Crystal  Space group  Method  Calculated band gap [eV]  measured
L10 NiPt  P4/mmm  vdW-DF-C09  0.00  Pt0.5Ni0.5 (alloy, disordered fcc, Fm-3m): band gap = 0 eV (a metal, no gap)